Calculated properties

At the PBE0-D3(BJ)//ωB97X-D3(BJ) level, the gas-phase dissociative ionization e⁻ + CoCp(CO)(CNMe) → CoCp(CO) + CNMe⁺ + 2 e⁻ (CNMe: methyl isocyanide) (remark: not checked against measurements; the double hybrid and the other functionals disagree) shows a thermochemical threshold energy at 0 K of 12.53 eV.
According to B2GP-PLYP-D3(BJ)//ωB97X-D3(BJ), the gas-phase dissociative ionization e⁻ + GaCl2(hfac) → GaCl2⁺ + hfac + 2 e⁻ (hfac: hexafluoroacetylacetonato) (remark: not checked against measurements) has a thermochemical threshold energy at 0 K of 12.76 eV.
According to B2GP-PLYP-D3(BJ)//ωB97X-D3(BJ), the gas-phase dissociative ionization e⁻ + RhCp(vtms) → RhCp + SiMe3(vinyl)⁺ + 2 e⁻ (vtms: vinyltrimethylsilane) (remark: not checked against measurements) has a thermochemical threshold energy at 0 K of 11.84 eV.
According to PBE0-D3(BJ)//ωB97X-D3(BJ), the gas-phase dissociative ionization e⁻ + Hf(NMe2)2(OiPr) → Hf(NMe2)(OiPr) + NMe2⁺ (rearranged) + 2 e⁻ (remark: not checked against measurements) has a thermochemical threshold energy at 0 K of 9.64 eV.
At the ωB97M-V//ωB97X-D3(BJ) level, the gas-phase dissociative ionization e⁻ + SiMe2(NMe2)2 → SiMe2(NMe2) + NMe2⁺ (rearranged) + 2 e⁻ (remark: not checked against measurements) shows a thermochemical threshold energy at 0 K of 9.93 eV.
At the ωB97M-V//ωB97X-D3(BJ) level, the gas-phase dissociative electron attachment e⁻ + Mg(OH)(hfac) → Mg(hfac)⁻ + OH (hfac: hexafluoroacetylacetonato) (remark: not checked against measurements; a ground state's spin is unsure) shows a thermochemical threshold energy at 0 K of 3.13 eV.
At the ωB97M-V//ωB97X-D3(BJ) level, the gas-phase ion-pair formation e⁻ + Ni(OH)(iPr-amd) → Ni(OH)⁻ + iPr-amd⁺ (rearranged) + e⁻ (iPr-amd: N,N'-diisopropylacetamidinato) (remark: not checked against measurements; a ground state's spin is unsure) shows a thermochemical threshold energy at 0 K of 8.26 eV.
At the CCSD(T)//ωB97X-D3(BJ) level, the EI fragmentation WCl4(NH2) + e⁻ → [NH2]⁺ + WCl4 + 2e⁻ (gas phase) (remark: not checked against measurements) shows a thermochemical threshold energy at 0 K of 14.28 eV.
According to CCSD(T)//ωB97X-D3(BJ), the gas-phase dissociative ionization e⁻ + Y(NHMe)3 → Y(NHMe)2 + NHMe⁺ (rearranged) + 2 e⁻ (remark: not checked against measurements) has a thermochemical threshold energy at 0 K of 9.77 eV.
According to CCSD(T)//ωB97X-D3(BJ), the gas-phase ion-pair formation e⁻ + SiMe3(NHtBu) → SiMe3⁻ + NHtBu⁺ (rearranged) + e⁻ (remark: not checked against measurements) has a thermochemical threshold energy at 0 K of 8.53 eV.
According to B2GP-PLYP-D3(BJ)//ωB97X-D3(BJ), the gas-phase ion-pair formation e⁻ + Rh(iPr-amd)(C2H4) → Rh(C2H4)⁺ + iPr-amd⁻ + e⁻ (iPr-amd: N,N'-diisopropylacetamidinato) (remark: not checked against measurements) has a thermochemical threshold energy at 0 K of 8.66 eV.
According to r2SCAN-D4//ωB97X-D3(BJ), the gas-phase dissociative ionization e⁻ + MoCl2(NCMe)2 → MoCl(NCMe)2 + Cl⁺ + 2 e⁻ (NCMe: acetonitrile) (remark: not checked against measurements) has a thermochemical threshold energy at 0 K of 15.79 eV.